DFT results

compound & system & theory & remark & ΔE_ads (negative for stable adsorption) [eV] & ΔΔE_ads vs. clean surface (positive = weaker binding) [eV] \\
\hline
WO2Cl* on Si-terminated tetragonal WSi2(112) with O* preadsorbed at 12.9 nm⁻² & surface cell area 1.24 nm² & rev-vdW-DF2 & this method missed its lab check on clean surfaces; the surface itself rearranges; the layer rearranges into a higher form than its reference, and a lower one may exist; may include a further rebuilding of the surface & -3.29 & 1.51 \\